Calculations on orthorhombic barium cobalt oxide Ba2Co3O5 (space group No. 71) with PBEsol yield a magnetic moment of 0.67 μ_B/atom. Calculations on Fe3Co2 (space group P4/mmm) with r2SCAN yield a magnetic moment of 2.42 μ_B/atom. Calculations on a two-dimensional structure of rhombohedral niobium vanadium telluride NbV3Te8 (space group No. 166) (1L nanosheet) with r²SCAN+rVV10 yield a magnetic moment of 0.35 μ_B/atom. With r2SCAN, we obtain for cubic MnAuCuAl intermetallic (space group No. 216) a magnetic moment of 0.94 μ_B/atom. Calculations on a thin film exposing the (110) face of rubidium manganese copper telluride Rb2MnCu2Te4 (≈8-Å-thick layer with the outermost Te substituted by S, indices in the ordered crystal's lattice basis) with SOGGA yield a magnetic moment of 0.33 μ_B/atom. With r2SCAN, we obtain for a (0001)-oriented surface of trigonal Co7Ni2 intermetallic (space group No. 162) (12.0-Å-thick slab) a magnetic moment of 1.58 μ_B/atom. Calculations on a (010)-oriented surface of orthorhombic zirconium titanium vanadium nitride Zr3TiVN5 (space group No. 44) (8.9-Å-thick slab) with HSE06 (remark: not the ground state) yield a magnetic moment of 0.29 μ_B/atom. With PBEsol, we obtain for a (100)-oriented surface of orthorhombic iron nickel boride Fe2NiB (space group No. 62) (7.9-Å-thick slab) a magnetic moment of 1.16 μ_B/atom.